Calculated properties

When the magnesium–vacancy complex (Mg(Ga)–V(As)) in GaAs (gallium arsenide) (charge +1, spin 1/2, about C3v symmetry, nucleus: As with 4 Ga at 2.44 to 2.47 Å, 6.01 Å from the atom with the most spin, mean of 3 alike) is calculated with HSE06 (remark: this charge is never the stable one; not fully relaxed; the isotropic part lacks core polarization; in a test radical the isotropic part was over 25% off the all-electron value), the Fermi contact hyperfine constant of ⁷⁵As is 8.59 MHz and the ⁷⁵As anisotropic hyperfine constant b (A∥ = a + 2b) is 2.79 MHz.
When an O atom (bonded to C, and to Hf of the surface) of intact adsorbed CoCp(CO)2 on bare monoclinic HfO2(001) (coverage 0.95 per nm²) is calculated with r2SCAN ΔSCF on r2SCAN+rVV10 geometries (remark: its lab check passed, but had no case like this; the surface is metastable, as it has a lower form; a bond of the surface opens; less sure, as electrons probably drifted into a level that the hole pulls down), the O 1s core ionization energy (relative to the vacuum level of the surface with no adsorbate, calibrated using one experimental peak) is 537.11 eV, the binding energy offset of the oxygen 1s photoemission peak from the substrate's own peak is 1.06 eV and the ΔBE_final(O 1s) vs. substrate peak is 0.48 eV.